Simulation summary

TiAl$_{3}$Cu in Cm | PBEsol (remark: doubtful: the cell and its end members may not have kept one structure) | energy of mixing ΔE$_{mix}$ (reference states: TiCu$_{4}$ and TiAl$_{4}$, both in space group I4/m): 14.32 meV per atom